Calculated properties

formula; system; theory; remark; result
pristine Ir(111); "Cl atom (in Cl3Mo; bonded to Mo, and to Ir of the surface; one of 2 alike) of the adsorbed product of the step MoCl4* → MoCl3* + Cl* (earlier: MoCl5 dissociates at its bond to Cl), at a coverage of 0.98/nm²"; r²SCAN ΔSCF on r²SCAN+rVV10 geometries; "its lab check passed, but had no case like this; the product may have lower forms"; Cl 2p3/2 core-level binding energy relative to EF (calibrated against one experimental peak) 198.37 eV
α-cristobalite SiO2(101) slab carrying 4.9 OCH3 per nm² of surface; "Cl atom (in BCl2; bonded to B; one of 2 alike) of reacted BCl3 (split into BCl2 (on O) and CH3Cl (with CH3 from the slab, with no bond to the surface)), at a coverage of 0.61/nm²"; HSE06 ΔSCF on r²SCAN+rVV10 geometries; "its lab check passed, but had no case like this; other products may be lower"; EB(Cl 2p3/2) (adsorbate-free surface E_vac = 0, calibrated to one experimental line) 204.80 eV